Simulation summary

Compound, Space group, Case, Theory, Remark, Result, experiment
hafnon (hafnium silicate), -, "(110) face, film thickness 7.0 Å", GGA-PBE, doubtful: it includes the strain energy of another functional's geometry, surface energy 1.18 J/m², -
rhombohedral In2 S1 Se1, No. 160, "nanosheet, number of layers: 1", SevenNet-0+D3(BJ) (machine-learned potential), -, ΔEf -0.48 eV atom⁻¹, -
orthorhombic zirconium diphosphide (ZrP2), No. 62, -, r²SCAN+rVV10, -, D(E) averaged from about 0.4 eV below to about 0.4 eV above EF 0.153 states/eV per atom, -
indium phosphide (InP), -, "(110) face, film thickness 10.4 Å", HSE06@PBE, -, calculated Eg 1.68 eV, "bulk InP (cubic (-43m), F-43m): band gap 1.35 eV"